Calculated properties

Task: estimate the r2SCAN+rVV10 result for the band of the C-N stretch of N bonded to C and Mo (mixed with the Mo-N stretch of N bonded to C and Mo; the higher in wavenumber of 2 such; one mode per cell) at the reacting site after the step O-H* + Mo(NtBu)2(NMe2)2 → O-Mo(NtBu)2(NMe2)* + HNMe2 on SiO2(101) (α-cristobalite, 4.9 single silanols/nm²) (1.6 nm² cell) (remark: such values missed their lab check in r2SCAN+rVV10; the product may have lower forms).
Answer: harmonic vibrational wavenumber ν̃ 1261 cm⁻¹ and harmonic frequency with H replaced by D 1262 cm⁻¹